Computed values

## Pd2Ca2TeSeO12 (space group #5)
r2SCAN results
V/N: 13 Å3/atom

## Cs3RbBa4As2Sb2 (space group I4mm)
PBEsol results
remark: doubtful: two programs disagree under PBEsol
orientationally averaged effective hole mass (harmonic average): 0.919 m₀

## ordered Cd0.875Zn0.125O (space group #123), Sb_Cd defect (site 3 of 4), 1 out of 14
LDA results
N(E) within ~0.4 eV of EF: 0.059 states/eV per atom

## SnSbTe3 (space group #11), sheet, N = 2 layers
optPBE-vdW results
N(E) within ~0.2 eV of EF: 0.517 states/eV per atom

## In2Ag9Sr3 (space group #12), La_Sr defect (18-fold site), 1 out of 6
HSE06 results
N(E) within ~0.4 eV of EF: 0.390 states/eV per atom

## CuAsO2 (space group #2), sheet, 1 monolayer
rVV10 results
orientationally averaged effective hole mass (harmonic average): 0.961 m₀

## AlMoTi2 (space group #123), neutral V_Mo defect, 32-atom cell, chemical potentials of the pure elements
MS-B86bl results
remark: doubtful: it includes the strain energy of another functional's geometry
defect formation energy: 2.5 eV

## Al3Ag5 (space group #115), Ga_Al defect (next to 8 Ag and 4 Al), 1 out of 12
r2SCAN-L results
remark: doubtful: it includes the strain energy of another functional's geometry
substitution energy: 0.2 eV

## SrCaMnSe3 (space group Cmcm), Cl substituting for Se (6-fold site), 1 in 18
r2SCAN+rVV10 results
remark: not the ground state; doubtful: it includes the strain energy of another functional's geometry
substitution energy: 0.8 eV

## Al3NiPt4Y2 (space group #115), neutral V_Al defect (8-fold site), 30-atom cell, chemical potentials of the pure elements
r2SCAN+SOC results
defect formation energy: 2.4 eV

## Cu2CaO3 (space group #59), In_Ca defect, 1 out of 8
PBEsol results
substitution energy: 3.2 eV

## Ag6LaBa2 (space group #191), (10-10) face, 7.2 Å thick
HSE06 results
work function φ: 2.8 eV